According to SevenNet-l3i5 (machine-learned potential), trigonal Ba3OS2 (space group P-3m1, no. 164) (ordered, space group P3m1, 17% unlike pairs) has a K_0 of 46 GPa.

According to PBEsol, trigonal PbHg2Te3 (space group P-3m1, no. 164) has a calculated band-gap energy of 0.0 eV.